Computed values

| crystal | case | functional | Bader charge of the reacting W atom at the transition state [e] | Bader charge of the reacting C atom at the transition state [e] | Bader charge of the reacting H atom at the transition state [e] |
|---|---|---|---|---|---|
| clean W(110) surface | reaction pyrrole → C4H4N* + H* (by C-H scission), 1.13 nm² cell | r2SCAN+rVV10 | 0.30 | -0.22 | -0.09 |